Computed values

compound  symmetry  system  theory  remark  result
intermetallic ErAu2  I4/mmm, #139  -  r2SCAN  -  formation energy from the elements -0.97 eV per atom
Pr2SeS2  P-3m1, #164  -  HSE06  4f levels left out  computed lowest direct bandgap 2.87 eV
intermetallic ThCu4Zn2Al6  Immm, #71  -  r2SCAN+rVV10  -  formation energy from the elements -0.31 eV per atom
lead lutetium oxide Pb2Lu2O7  Fd-3m, #227  -  r2SCAN  -  shear modulus of elasticity 81 GPa; tensile modulus 208 GPa
ScTe2S  Cmcm  -  r2SCAN+D4  -  density 5.44 g cm⁻³; energy relative to the most stable decomposition products 271 meV/atom; DOS at the Fermi level 0.16 per eV per atom
zinc gallium nitride ZnGa36N36  P3m1, #156  spin-paired calculation  r2SCAN  -  density 6.10 g cm⁻³; cohesive energy 4.33 eV per atom
Ge4Sb2Te7  R-3m  -  HSE06  -  computed lowest direct bandgap 0.54 eV; computed Eg (with SOC) 0.28 eV
barium lanthanum oxide BaLa2O4  Fd-3m, #227  (211) surface  r2SCAN  may be polar  surface energy σ 0.92 J m⁻²